formula; symmetry; functional; magnetocrystalline anisotropy constant K (r2SCAN) [MJ/m³]; magnetocrystalline anisotropy energy per magnetic atom (r2SCAN) [meV]; orbital contribution μ_L to the moment of the most magnetic atom in r²SCAN [μ_B]
intermetallic TaMnNi2; I4/mmm; r2SCAN with spin-orbit coupling in second variation; -13.99; -4.453; -0.007
intermetallic FeNi2Pt; I-4m2; r2SCAN with spin-orbit coupling in second variation; 2.43; 0.252; 0.062
Na2TcI6; R-3; r2SCAN with spin-orbit coupling in second variation; 0.01; 0.025; 0.071